Simulation summary

TaRh in P4/mmm was studied in r2SCAN, where its ΔH$_{f}$ equals -0.5 eV per atom. Within r2SCAN+rVV10, AgCdInSe3 in Cm is found to have a ΔH$_{f}$ of -0.6 eV per atom. Within r2SCAN, NaInSn2 in P212121 is found to have a ΔH$_{f}$ of -0.2 eV per atom. Within r2SCAN, Sc2Cu5Ga3 in R-3m is found to have a ΔH$_{f}$ of -0.3 eV per atom.